Computed values

| crystal | system | theory | remark | vertical photoluminescence energy for hole capture at charge +2 [eV] | vertical photoionisation energy for hole release from charge state +3 [eV] |
|---|---|---|---|---|---|
| monoclinic hafnium oxide | vacancy–vacancy defect pair (V_{O}–V_{O}), 3-fold Hf-coordinated O site (mean distance 2.08 Å) and 3-fold Hf-coordinated O site (mean distance 2.08 Å), total magnetic moment 1 μB for q = +3 and 0 μB for q = +2 | DD-r2SCAN | the pair isn't bound at some charges; the host also self-traps holes; such values missed their lab check | 2.82 | 4.82 |